Simulation summary

[HSE] wurtzite ZnS (space group No. 186), uniaxial strain ε = +2.4% along [11-20]: theoretical band gap = 3.21 eV [experiment: unstrained ZnS (2H, P63mc): band gap = 3.91 eV (2 K, gap at Gamma)]